Calculated properties

| Formula | System | Method | Remark | Piezoelectric constant d33,f of a clamped film (along its normal) [pm/V] |
|---|---|---|---|---|
| Be-substituted wurtzite ZnO (25% cation-site substitution) | (0001) film, biaxial strain ε = -2%, one Zn₃₆Be₁₂O₄₈ quasirandom cell, no domain walls | r²SCAN+rVV10 | this method missed its lab check; linear only in small strains | 2.18 |
| orthorhombic Pca2₁ HfO₂ | (011)-oriented film, ε = -1% (biaxial), monodomain, x1 along the long cell axis, x3 along P referenced to fluorite | PBEsol | not checked against measurements | -0.86 |
| Lu-substituted wurtzite AlN (16.7% cation-site substitution) | (0001) film, biaxial strain ε = 0%, one Al₄₀Lu₈N₄₈ quasirandom cell, no domain walls | r2SCAN | the same calculation in r2SCAN+rVV10 missed its lab check | 6.18 |
| polar orthorhombic (Pca21) ZrO2 with Sc on 6.25% of the cation sites and compensating vacancies on 1.56% of the O sites | (001) film at -2% biaxial strain, one quasi-random Zr30Sc2O63 cell, single domain, axis 1 the long one and 3 along the polarization as counted from fluorite | r2SCAN | not checked against measurements; functionals disagree widely | -1.32 |
| Zr-substituted wurtzite Al₀.₇₅Sc₀.₂₅N (cation-site fraction 6.25%) with compensating cation vacancies (cation-site fraction 2.08%) | (0001) film, biaxial strain ε = -2%, one Al₃₂Sc₁₂Zr₃N₄₈ quasirandom cell, no domain walls | LDA | the same calculation in r2SCAN+rVV10 missed its lab check | 11.13 |
| orthorhombic Pca2₁ ZrO₂ | (001)-oriented film, ε = -1% (biaxial), monodomain, x1 along the long cell axis, x3 along P referenced to fluorite | LDA | not checked against measurements | -3.82 |
| Gd-substituted wurtzite GaN (8.33% cation-site substitution) | (0001) film, biaxial strain ε = -1%, one Ga₄₄Gd₄N₄₈ quasirandom cell, no domain walls | r2SCAN | the same calculation in r2SCAN+rVV10 missed its lab check | 2.33 |
| Sc-substituted wurtzite GaN (25% cation-site substitution) | (0001) film, biaxial strain ε = -2%, one Ga₃₆Sc₁₂N₄₈ quasirandom cell, no domain walls | r2SCAN | the same calculation in r2SCAN+rVV10 missed its lab check | 2.87 |
| Hf₀.₅Zr₀.₅O₂:Ga (Pca2₁, 6.25% cation-site substitution, 1.56% of O sites vacant for charge balance) | ε_biax = 0%, (111) film, one Hf₁₅Zr₁₅Ga₂O₆₃ SQS, monodomain, axes: 1 long, 3 along P (P = 0 in fluorite) | LDA | not checked against measurements | -2.08 |
| Mg-substituted wurtzite ZnO (33.3% cation-site substitution) | (0001) film, biaxial strain ε = +2%, one Zn₃₂Mg₁₆O₄₈ quasirandom cell, no domain walls | r2SCAN | the same calculation in r2SCAN+rVV10 missed its lab check | 12.03 |
| wurtzite AlN with Mg on 16.7% of the cation sites and Hf on 16.7% of the cation sites | (0001) film at -3% biaxial strain, one quasi-random Al32Mg8Hf8N48 cell, single domain | r²SCAN+rVV10 | this method missed its lab check | 4.86 |
| wurtzite AlN with In on 8.33% of the cation sites | (0001) film at -1% biaxial strain, one quasi-random Al44In4N48 cell, single domain | r2SCAN | the same calculation in r2SCAN+rVV10 missed its lab check | 3.08 |